First-principles data

When Ni/Si-terminated NiSi(010) with one Ni atom 1.6 Å below the surface replaced by Ge (axis convention b < a < c, Ge relaxes away from the substitutional site) is calculated with rev-vdW-DF2 (remark: metastable, as a structure with a displaced host atom lies lower), the height of Ge above the clean surface's top atoms is -0.80 Å, the displacement of Ge from the lattice site is 0.87 Å, the distance from Ge to the nearest Si is 2.41 Å, the distance from Ge to the nearest Ni is 2.44 Å, the Bader charge of Ge is -0.11 e and the largest displacement of a host atom is 0.99 Å.
When Ge in place of one Co atom in the top plane of the Co/Si-terminated CoSi2(110) surface is calculated with rev-vdW-DF2, the height of Ge above the clean surface's top atoms is 0.52 Å, the displacement of Ge from the lattice site is 0.52 Å, the distance from Ge to the nearest Si is 2.63 Å, the Bader charge of Ge is -0.20 e and the largest displacement of a host atom is 0.32 Å.